DFT results

Within GGA-PBEsol, Mn₂FeCo (112̄0) in R3m (7.3 Å thick layer) (remark: doubtful: the cells may be in different spin or electronic states, so their differences needn't come from the stated change) is found to have a magnetic moment of 1.0 μB/atom. Within HSE, TaCo₃ (0001) in P6₃/mmc (4.1 Å thick layer) is found to have a magnetic moment of 0.7 μB/atom. Within GGA-PBEsol, MgMnIn₄Se₃S₅ in Cm is found to have a magnetic moment of 0.4 μB/atom. MgLa₂VO₆ (112̄0) in R3̄ (8.3 Å thick layer) was studied in r²SCAN, where its magnetic moment equals 0.1 μB/atom. Within r²SCAN+rVV10, the (001) surface of CoPd2 in I4/mmm (5.5 Å film) is found to have a magnetic moment of 0.9 μB/atom. KMnSb in P4/nmm was studied in GGA-PBEsol (remark: not the ground state), where its magnetic moment equals 1.3 μB/atom. Within GGA-PBEsol, the (110) surface of MnFe4Al3 in P4/mmm (6.0 Å film) is found to have a magnetic moment of 0.8 μB/atom. Ba₂LaFeO₆ in Fm3̄m was studied in MS2 (remark: not the ground state), where its magnetic moment equals 0.3 μB/atom.